Compound & Symmetry & Functional & Largest persistent d-electron local moment in the paramagnet [Bohr magnetons] & Highest instantaneous on-site magnetic moment of the d electrons [Bohr magnetons] & Quasiparticle mass enhancement \\
\hline
Co₂PtNi₃ & No. 156 & PBEsol+DMFT & 1.220 & 1.752 & 2.819 \\